(100) CaPaF6 surface (Fm-3m, no. 225) | r2SCAN | surface energy σ 0.3 J/m²
W2Si (P42/mnm), (110) surface | r2SCAN | surface energy σ 2.3 J/m²